DFT results

Q: What does r2SCAN give for NaBeMnSe3 [Cmcm, no. 63]?
A: The average Bader charge of Na is 0.87 e, the average Bader charge of Be is 1.64 e, the average Bader charge of Mn is 1.21 e and the average Bader charge of Se is -1.24 e.

Task: estimate the r2SCAN+rVV10 result for Tl2PuTe2O8 [P-1, no. 2].
Answer: mean atomic volume 17.7 A^3/atom

Q: What does r2SCAN+rVV10 shifted to the HSE06 gap give for C3H7N3O5 [C2/c, no. 15]?
A: The refractive index at 589 nm for light polarized at 19° to a is 1.42, the n (E ∥ b, λ = 589 nm) is 1.75 and the refractive index n for 589 nm light polarised at 43° to the c axis is 1.75.

Q: What does r2SCAN give for AcAg5S4 [P-1]?
A: The E above hull is 66 meV atom⁻¹, the cohesive energy of the solid is 3.65 eV atom⁻¹, the crystal density is 6.15 g/cc and the DFT+SOC formation energy is -0.676 eV atom⁻¹.